NBN* → BN* + N* on Rh(111); rev-vdW-DF2; transition-state B–N bond length for the bond being broken: 1.98 angstrom; magnitude of the imaginary vibrational wavenumber at the saddle point, slab kept rigid: 430 cm^-1; net atomic Bader charges summed over the adsorbate in the transition state: -0.81 e; ΔE_ZPE‡ for the forward reaction: -0.04 eV
clean C54 TiSi2(001) surface, surface Ti atom (bonded to H and 8 Si, and to B of the adsorbate; level with the adsorbate-free surface's top heavy atom) beside reacted B2H6 (rearranged), at a coverage of 0.64/nm²; r²SCAN ΔSCF on r²SCAN+rVV10 geometries (remark: its lab check passed, but had no case like this; the thin slab distorts; the surface is metastable, as it has a lower form; other products may be lower); Ti 2p3/2 core-level shift with respect to the substrate line: 0.60 eV; initial-state component of the Ti 2p3/2 binding energy shift with respect to the substrate line: 0.94 eV; core-hole screening contribution to the Ti 2p3/2 BE shift relative to the substrate signal: -0.34 eV
α-As2Te3 [C2/m], O on Te's site, on the 4i site with 3 As neighbours at a mean 2.82 Å; r²SCAN+rVV10; QTAIM charge of the O atom with the defect in the 0 charge state: -1.10 e; QTAIM charge of the O atom with the defect in the -2 charge state: -1.11 e
single Cu adatom on monolayer h-BN, before reaction with the surface; r²SCAN+rVV10 (remark: this method missed its lab check); adatom binding energy Eb, free-atom reference (positive = bound): 0.57 eV
GaN [P6_3mc], N-site Se at the (0001) ESF, charge state +1; r2SCAN (remark: not checked against measurements); dopant segregation energy at the site closest to the fault plane, taken from the side of the polar fault with the lower dopant energy, negative values meaning segregation is favored: 0.129 eV; minimum segregation energy over sites near the planar fault, for the side of the polar fault on which the defect has the lower energy, negative if bound to the fault: -0.027 eV
quartz (SiO2) [P3_221], Hf(Si), charge 0, atom: O with 2 Si at 1.62 to 1.63 Å, 3.4 Å from the defect; HSE06 ΔSCF on r²SCAN geometries (remark: such values missed their lab check); O 1s core-level shift relative to the perfect crystal: 0.10 eV
SiBCN (amorphous, 8 at% H, model formula Si28B24N54C8H10), one triplet O2 molecule, bottleneck in one cell, ring of 2 Si + 5 B + 2 C + 5 N, center 1.31 Å from the closest atom of the pristine glass, closest contact d(O–H) = 1.96 Å; r²SCAN+rVV10 (remark: not checked against measurements; the glass is a bond-switching model; the search can miss sites where the gas takes an electron or reacts; for the intact gas, which may also react with the glass); overall permeation barrier along the optimal minimum-energy path (MEP) through the glass, referenced to the isolated gas species: 1.35 eV; activation energy for diffusion, from the most stable site to the top of the easiest path through the glass: 1.70 eV; ZPVE contribution to the permeation energy barrier: 0.05 eV
amorphous phase of InGaZnO4 (270 K/ps quench), O atom (bonded to 1 In, 1 Ga and 1 Zn; to 2 In, 1 Ga and 1 Zn without the defect; 3.84 Å from the defect) at an O vacancy holding two H (charge 0; as two H on metals; the missing O was bonded to 2 Ga and 1 Zn; nearest metals Zn at 1.8 Å, Ga at 2.0 Å, Ga at 2.2 Å, In at 3.6 Å and Zn at 3.7 Å); r2SCAN (remark: not checked against measurements; a learned potential made the glass; includes a lasting rearrangement of the glass; with the core hole its sign may differ); ΔEB(O 1s, initial state) with respect to the pristine-film O average: 0.12 eV; O 1s binding energy shift in the initial-state approximation, relative to the same atom without the defect: 0.02 eV